Calculated properties

Within PBEsol, NbWIr2 in Pmmm, orthorhombic is found to have an enthalpy of formation of -0.4 eV per atom.

Within SevenNet-l3i5 (machine-learned potential), Cd5HgTe6 in P31m is found to have an enthalpy of formation of -0.4 eV per atom.

Within r2SCAN+rVV10, WMnFeAl in F-43m, cubic is found to have an enthalpy of formation of -0.1 eV per atom.

BaCuYSe3 in P21/m, monoclinic was studied in r2SCAN, where its enthalpy of formation equals -1.8 eV per atom.